According to r2SCAN+rVV10, W(NtBu)2(NMe2)2 adsorbed on bare TiN(100) (coverage 0.56 per nm², intact) has a minimum W-N distance between adsorbate W and surface N of 2.21 Å, a minimum N-Ti distance between adsorbate N and surface Ti of 2.14 Å, a largest Δr(W–N) upon adsorption of 0.215 Å, a largest Δr(C–N) upon adsorption of 0.045 Å and a largest Δr(C–H) upon adsorption of -0.011 Å. At the r2SCAN+rVV10 level, W(NtBu)2(NMe2)2 adsorbed on amorphous Si3N4 with 4.3 NH2 and 4.3 NH per nm² (coverage 0.43 per nm², intact) (remark: partly dissociated, with a bond stretched by over 18%; one small patch, and a learned potential made the glass; the surface is metastable, as it has a lower form; a bond of the surface opens) shows a minimum W-N distance between adsorbate W and surface N of 2.27 Å, a minimum N-Si distance between adsorbate N and surface Si of 1.83 Å, a largest Δr(W–N) upon adsorption of 0.373 Å and a largest Δr(C–N) upon adsorption of 0.035 Å.